{"compound": "Mg4ScO4N", "space_group": "I4/m", "method": "r2SCAN with independent particles and HSE06's gap, where absorption reaches 1 per μm", "photon energy at which absorption reaches 1 per μm [eV]": 4.69}
{"compound": "F2 O1 P2 Si1", "space_group": "#1", "system": "gap: HSE06, wavelength: 589, thickness: 500", "method": "r2SCAN+rVV10 with independent particles and HSE06's gap, where absorption reaches 1 per μm", "photon energy at which absorption reaches 1 per μm [eV]": 1.54}
{"compound": "Al1 O4 W1", "space_group": "#12", "method": "an independent-particle absorption spectrum (r2SCAN+D4, shifted to HSE06's gap)", "remark": "by direct transitions alone, 0.09 eV above the indirect gap", "photon energy at which absorption reaches 1 per μm [eV]": 2.44}
{"compound": "cassiterite (SnO₂)", "method": "r2SCAN with independent particles and HSE06's gap, where absorption reaches 1 per μm", "remark": "0.78 eV above the gap", "photon energy at which absorption reaches 1 per μm [eV]": 3.62}